DFT results

HSE06 run on theta-Al2O3, nearest-neighbor V_{O}–F_{O} pair, charge 0, spin 1/2, on the O site with 3 Al at a mean 1.83 Å and the O site with 3 Al at a mean 1.79 Å, about C1 symmetry, nucleus: O with 3 Al at 1.78 to 1.84 Å, 3.39 Å from the atom with the most spin finished: principal ¹⁷O hyperfine value (smallest in size) = -41.0 MHz, principal ¹⁷O hyperfine value (middle in size) = -41.5 MHz, principal ¹⁷O hyperfine value (largest in size) = -53.1 MHz, core-polarization part of the isotropic ¹⁷O hyperfine coupling = 2.09 MHz
HSE06 run on m-ZrO2, nearest-neighbor Hf_{Zr}–Al_{Zr} pair, charge 0, spin 1/2, about C1 symmetry, nucleus: O with 1 Al at 2.11 Å and 2 Zr at 2.32 to 2.33 Å, with the most spin (remark: a lower, rearranged state exists) finished: principal ¹⁷O hyperfine value (smallest in size) = 79.9 MHz, principal ¹⁷O hyperfine value (middle in size) = 80.9 MHz, principal ¹⁷O hyperfine value (largest in size) = -308 MHz, core-polarization part of the isotropic ¹⁷O hyperfine coupling = 111 MHz
HSE06 run on HfO2 in Pca21, Y on Hf's site next to interstitial H, charge -1, spin 1/2, about C1 symmetry, nucleus: O with 4 Hf at 2.12 to 2.25 Å and 1 H at 2.32 Å, 2.32 Å from the atom with the most spin (remark: this charge is never the stable one; the electron may be partly the host's own) finished: principal ¹⁷O hyperfine value (smallest in size) = -12.0 MHz, principal ¹⁷O hyperfine value (middle in size) = -12.0 MHz, principal ¹⁷O hyperfine value (largest in size) = -33.7 MHz, core-polarization part of the isotropic ¹⁷O hyperfine coupling = 5.57 MHz
HSE06 run on alpha-quartz SiO2, Hg_{Si}, charge +1, spin 3/2, about C1 symmetry, nucleus: O with 1 Si at 1.62 Å and 1 Hg at 1.93 Å, 2.97 Å from the atom with the most spin (remark: a lower, rearranged state exists; the ground state is unsure) finished: principal ¹⁷O hyperfine value (smallest in size) = -0.04 MHz, principal ¹⁷O hyperfine value (middle in size) = 1.62 MHz, principal ¹⁷O hyperfine value (largest in size) = -18.2 MHz, core-polarization part of the isotropic ¹⁷O hyperfine coupling = 5.88 MHz
HSE06 run on monoclinic InGaZnO4 in No. 10, nearest-neighbor N_{O}–N_{O} pair, Ga and Zn ordered in rows, charge -1, spin 1/2, on the O site with 2 Ga and 2 Zn at a mean 2.03 Å and the O site with 2 Ga and 2 Zn at a mean 2.03 Å, about C1 symmetry, nucleus: O with 1 Ga at 1.84 Å and 2 Zn at 1.92 to 2.02 Å, 2.83 Å from the atom with the most spin finished: principal ¹⁷O hyperfine value (smallest in size) = -5.30 MHz, principal ¹⁷O hyperfine value (middle in size) = -5.44 MHz, principal ¹⁷O hyperfine value (largest in size) = -26.1 MHz, core-polarization part of the isotropic ¹⁷O hyperfine coupling = 5.54 MHz
HSE06 run on hexagonal La2O3 in No. 164, nearest-neighbor V_{O}–Zr_{La} pair, charge -2, spin 3/2, on the O site with 4 La at a mean 2.39 Å, about C3v symmetry, nucleus: O with 5 La at 2.44 to 2.80 Å, 5.24 Å from the atom with the most spin, mean of 3 alike finished: principal ¹⁷O hyperfine value (smallest in size) = 0.80 MHz, principal ¹⁷O hyperfine value (middle in size) = 0.88 MHz, principal ¹⁷O hyperfine value (largest in size) = 1.29 MHz, core-polarization part of the isotropic ¹⁷O hyperfine coupling = -0.18 MHz
HSE06 run on wurtzite ZnO in No. 186, nearest-neighbor Li_{Zn}–Cu_{Zn} pair, charge -1, spin 1/2, about Cs symmetry, nucleus: O with 3 Zn at 1.95 to 1.96 Å and 1 Cu at 2.00 Å, 2.0 Å from the atom with the most spin finished: principal ¹⁷O hyperfine value (smallest in size) = 1.52 MHz, principal ¹⁷O hyperfine value (middle in size) = 2.97 MHz, principal ¹⁷O hyperfine value (largest in size) = -8.22 MHz, core-polarization part of the isotropic ¹⁷O hyperfine coupling = 2.50 MHz
HSE06 run on rutile GeO2, Zn_{Ge}, charge +1, spin 3/2, about C2h symmetry, nucleus: O with 2 Ge at 1.93 to 1.95 Å and 1 Zn at 2.06 Å, with the most spin, mean of 2 alike finished: principal ¹⁷O hyperfine value (smallest in size) = 24.2 MHz, principal ¹⁷O hyperfine value (middle in size) = 24.6 MHz, principal ¹⁷O hyperfine value (largest in size) = -100 MHz, core-polarization part of the isotropic ¹⁷O hyperfine coupling = 35.6 MHz
HSE06 run on ZrSiO4 in I41/amd, P on Si's site, charge -2, spin 1/2, about C1 symmetry, nucleus: O with 1 Si at 1.66 Å and 2 Zr at 2.08 to 2.31 Å, 2.87 Å from the atom with the most spin (remark: this charge is never the stable one) finished: principal ¹⁷O hyperfine value (smallest in size) = -12.8 MHz, principal ¹⁷O hyperfine value (middle in size) = -13.0 MHz, principal ¹⁷O hyperfine value (largest in size) = -18.5 MHz, core-polarization part of the isotropic ¹⁷O hyperfine coupling = 1.04 MHz
HSE06 run on Si2N2O in Cmc21, B on Si's site next to B on Si's site, charge -1, spin 1/2, about C1 symmetry, nucleus: O with 1 B at 1.47 Å and 1 Si at 1.61 Å, 2.51 Å from the atom with the most spin finished: principal ¹⁷O hyperfine value (smallest in size) = -0.27 MHz, principal ¹⁷O hyperfine value (middle in size) = -0.57 MHz, principal ¹⁷O hyperfine value (largest in size) = -14.6 MHz, core-polarization part of the isotropic ¹⁷O hyperfine coupling = 3.66 MHz
HSE06 run on rutile TiO2, Tc_{Ti}, charge -2, spin 3/2, about Cs symmetry, nucleus: O with 2 Ti at 1.86 to 1.95 Å and 1 Tc at 2.06 Å, 2.06 Å from the atom with the most spin, mean of 2 alike (remark: this charge is never the stable one) finished: principal ¹⁷O hyperfine value (smallest in size) = 0.34 MHz, principal ¹⁷O hyperfine value (middle in size) = 1.52 MHz, principal ¹⁷O hyperfine value (largest in size) = -4.14 MHz, core-polarization part of the isotropic ¹⁷O hyperfine coupling = 1.07 MHz
HSE06 run on cubic C in No. 227, nearest-neighbor O_{C}–O_{C} pair, charge +1, spin 1/2, about Cs symmetry, nucleus: O with 2 C at 1.40 Å, part of the defect, 2.03 Å from the atom with the most spin finished: principal ¹⁷O hyperfine value (smallest in size) = -199 MHz, principal ¹⁷O hyperfine value (middle in size) = -200 MHz, principal ¹⁷O hyperfine value (largest in size) = -244 MHz, core-polarization part of the isotropic ¹⁷O hyperfine coupling = 8.69 MHz